At the HSE06 on r2SCAN+rVV10 geometries level, a free-standing (010) slab of nonpolar orthorhombic (Pbcn) Hf0.5Zr0.5O2 with 6 cation layers (Miller indices referred to a 4.9 × 5.7 × 5.2 Å cell, alternating Hf and Zr planes, 1 H2O adsorbed per 26 Å² cell on each surface) (remark: not checked against measurements; it may have no barrier to the lower form; sensitive to the arrangement of H; only metastable; the k-mesh can miss a band edge) shows an EA (bulk band edge, higher-vacuum-level surface) of 2.35 eV and an electron affinity E_vac − EC (bulk EC, lower of the two faces' vacuum levels) of 1.99 eV.
According to one-shot HSE06 on r2SCAN+rVV10 orbitals and geometries, an m-HfO2 (001) slab in vacuum (P21/c, 6 cation layers) (2 O per face in a 26 Å² surface unit cell, each replaced with 2 F) (remark: not checked against measurements; the k-mesh can miss a band edge) has an EA (bulk band edge, mean of both faces) of 4.47 eV.
According to one-shot HSE06 on r2SCAN+rVV10 orbitals and geometries, a free-standing (010) slab of polar orthorhombic (Pca21) ZrO2 with 6 cation layers (polar c axis, 2×1 supercell, clean surfaces) (remark: not checked against measurements; the k-mesh can miss a band edge) has an EA (bulk band edge, mean of both faces) of 3.42 eV.
According to one-shot HSE06 on r2SCAN+rVV10 orbitals and geometries, a free-standing rutile (P42/mnm) TiO2(001) slab with 10 cation layers ((2×2) surface cell of 84 Å², 8 H2O adsorbed per side) (remark: not checked against measurements; sensitive to the arrangement of H; one-shot gaps come out too wide in this compound; the k-mesh can miss a band edge) has an electron affinity averaged over both surfaces of 2.83 eV and a calculated VBM–CBM gap (counting any surface states) of 4.0 eV.